Calculated properties

[vdW-DF2] V4Mo5 [C2/m, monoclinic], (110) surface, 14.9 Å slab: work function Φ = 4.3 eV
[HSEsol] Ag4Si [P-421c, tetragonal], (001) surface, 8.6 Å slab: work function Φ = 4.2 eV
[HISS] FeZn [P4/mmm, tetragonal], (101) surface, 10.5 Å slab (remark: doubtful: the cells may be in different spin or electronic states, so their differences needn't come from the stated change): work function Φ = 4.6 eV
[r²SCAN+D3(BJ)-ATM] Pt3Pd2Zn4 [P-3m1, trigonal], (11-20) surface, 4.3 Å slab: work function Φ = 4.9 eV
[mBEEF] MoIr2Co [I4/mmm, tetragonal], (100) surface, 7.6 Å slab: work function Φ = 5.1 eV
[HSE06 hybrid DFT] Ni2B [Pnma], (001) surface, 9.3 Å film: work function Φ = 4.9 eV
[r2SCAN meta-GGA] VMoN [P4/nmm], (100) surface, 7.2 Å film (remark: doubtful): work function Φ = 4.1 eV
[HSE06 hybrid DFT] Hf2Au8Zn [Immm], (001) surface, 12.7 Å film: work function Φ = 4.2 eV